DFT (PBEsol) run on PbPt3Ti3Si2 (Imm2, #44) finished: mean atomic volume = 17.8 Å^3/atom
MACE-MPA-0 (machine-learned potential) run on Au2InSn3 (P-4m2) finished: heat of formation = -0.17 eV/atom